PBEsol run on HfNb2Ga2 (space group P4/mbm), (100) surface, 14.0 Å film finished: work function = 4.0 eV
optB88-vdW run on intermetallic MgLa₂Co₂ (space group P4/mbm, tetragonal) finished: density of states within about 0.4 eV of the Fermi level = 1.272 states/eV per atom
r²SCAN run on SrCuMnTe₃ (strontium copper manganese telluride) (space group P2₁/m, monoclinic), (010) surface plane, 4.1 Å thick finished: ionization potential = 5.1 eV
PBEsol run on NiAs-type IrSn (space group P63/mmc), Co substituting for Sn, 8.33% Co finished: density of states within about 0.4 eV of the Fermi level = 0.590 states/eV per atom, spin polarisation near the Fermi level = -18.17 %, net spin moment of the cell = 2.834 μB, largest spin moment on one atom = 2.067 μB
HSE06 run on intermetallic Ti₅Sn₃ (space group P6₃/mcm, hexagonal), manganese dopant on a titanium site (15-fold site), 1 out of 20 finished: substitution energy = 0.7 eV
PET-MAD-S 1.6 (machine-learned potential) run on Ta2NbW9 (space group Immm) finished: shear modulus (Hill average) = 105.4 GPa, Young's modulus (Hill average) = 270.6 GPa, highest zone-centre vibration of the computed cell = 221.4 cm⁻¹, Poisson's ratio (Hill average) = 0.283, longitudinal speed of sound in a polycrystal = 4.426 km/s, transverse speed of sound in a polycrystal = 2.433 km/s
r²SCAN+SOC run on intermetallic PtPd₆Cu (space group P4/mmm, tetragonal) finished: density of states within about 0.4 eV of the Fermi level = 1.354 states/eV per atom
TM run on Ag₃NO₃Se (space group R3c, rhombohedral), bismuth dopant on a silver site, 1 out of 12 (remark: doubtful: it includes the strain energy of another functional's geometry) finished: substitution energy = 0.3 eV
PET-OMAD-S (machine-learned potential) run on intermetallic MgAu₈Al₂ (space group C2/m, monoclinic) finished: lowest optical phonon at the zone centre (negative if imaginary) = 35.83 cm⁻¹
r²SCAN run on CaPdBN (100) surface (space group P4/nmm, tetragonal), 5.6 Å thick finished: surface energy = 1.4 J/m²
MACE-MPA-0 (machine-learned potential) run on Pb3S2Se (space group P21/m) finished: formation energy = -0.6 eV per atom
PBEsol run on intermetallic Mg₄ZnGa, (110)-oriented slab, thickness: approx. 12 Å finished: lattice constant a = 4.560 Å, lattice constant b = 11.28 Å, mean distance to the nearest neighbour = 2.845 Å, height between the outermost atoms = 9.216 Å
PBEsol run on Sc₈C₃Se₃O (space group R-3m, rhombohedral), neutral nitrogen interstitial, 30-atom host supercell, chemical potentials taken from the elemental phases finished: formation energy = -3.2 eV
HSE06 run on PdZrWSe6, Sb substituting for Se (site 4 of 6) in a sheet, 1 in 18 (remark: doubtful: the cell isn't fully relaxed) finished: work function = 5.5 eV
HSE06 run on KNaAu₂Se₂ (potassium sodium gold selenide) (space group Amm2, orthorhombic), neutral gold-on-potassium antisite defect, 24-atom host supercell, chemical potentials taken from the elemental phases (remark: doubtful: it includes the strain energy of another functional's geometry) finished: formation energy = 2.1 eV
r²SCAN+rVV10 run on intermetallic Fe₄CoAl (110) surface (space group P4/mmm, tetragonal), 7.9 Å thick finished: net magnetic moment = 2.1 μB per atom